Calculated properties

formula, space group, case, method, remark, ¹⁷⁷Hf A-tensor eigenvalue of smallest magnitude [MHz], intermediate-magnitude principal value of the ¹⁷⁷Hf hyperfine tensor [MHz], principal component of A(¹⁷⁷Hf) with the largest absolute value [MHz]
monoclinic HfO2, -, "C–Cu defect pair (C_O–Cu_i), charge 0, spin 1/2, on the O site with 4 Hf at a mean 2.20 Å, about C1 symmetry, nucleus: Hf with 6 O at 2.04 to 2.31 Å and 1 C at 2.21 Å, 2.21 Å from the atom with the most spin", HSE06, hardly checked against measurements for such a metal; the isotropic part lacks core polarization, -6.33, -9.95, -10.9
HfSiO4, I41/amd, "vanadium (V, which isn't a vacancy) on Hf's site, charge -1, spin 1, about Cs symmetry, nucleus: Hf with 8 O at 2.10 to 2.29 Å, 3.52 Å from the atom with the most spin", HSE06, hardly checked against measurements for such a metal; the isotropic part lacks core polarization, 2.70, 2.83, 3.38
HfZrO4, Pc, "Co on Hf's site, polar orthorhombic phase, Hf and Zr in alternate (001) planes, charge 0, spin 5/2, about C1 symmetry, nucleus: Hf with 7 O at 2.01 to 2.35 Å, 3.97 Å from the atom with the most spin", HSE06, "hardly checked against measurements for such a metal; a lower, rearranged state exists; the isotropic part lacks core polarization", -2.21, -2.27, -2.37
α-quartz GeO2, -, "Al–Hf defect pair (Al_Ge–Hf_Ge), charge 0, spin 1/2, about C1 symmetry, nucleus: Hf with 4 O at 1.91 to 2.03 Å, part of the defect, 2.03 Å from the atom with the most spin", HSE06, "HSE06, which gave the structure, may spread the hole too far; the isotropic part lacks core polarization", -14.2, -27.0, -28.1
θ-Al2O3, C2/m, "Hf on Al's site next to Mg on Al's site, charge -1, spin 1/2, on the Al site with 6 O at a mean 1.93 Å and the Al site with 6 O at a mean 1.93 Å, about C1 symmetry, nucleus: Hf with 6 O at 2.05 to 2.26 Å, part of the defect and with the most spin", HSE06, "hardly checked against measurements for such a metal; the orbital term is left out, and may be large; the isotropic part lacks core polarization", 190, 215, 230